Computed values

1. hexagonal close-packed Y: PBE lowest optical phonon at the zone centre (negative if imaginary) 87.78 cm⁻¹